DFT results

r²SCANh gives Hg4MgSeTe4 in I-4 a theoretical Eg^dir of 0.504 eV.
PBEsol+SOC predicts that a 2D sheet of GaAlTe2 (gallium aluminum telluride) has a theoretical Eg^dir of 1.921 eV.
DFT (PBEsol) predicts that CdZn2S3 (cadmium zinc sulfide) in P3m1 (-0.8% (0001) biaxial strain) has a theoretical Eg^dir of 1.365 eV.
DFT-LDA gives Sc2InAlN4 in C2/m (+6.75% shear strain between [010] and [100]) a theoretical Eg^dir of 1.735 eV.
DFT-LDA gives InGaAl2P4 (indium gallium aluminum phosphide) in Cm a theoretical Eg^dir of 1.657 eV.
DFT (PBE) predicts that HfTeO4 in Cmmm has a theoretical Eg^dir of 1.804 eV.
GLLB-SC predicts that paraelectric LiNbO3 (under 1.5 GPa) has a theoretical Eg^dir of 5.057 eV. When LiNbO3 (R3c) at ambient pressure is measured, the smallest direct gap is 3.8 eV (single crystal, optical absorption).
optB88-vdW predicts that GaAl7As4Sb4 in Cm has a theoretical Eg^dir of 0.531 eV.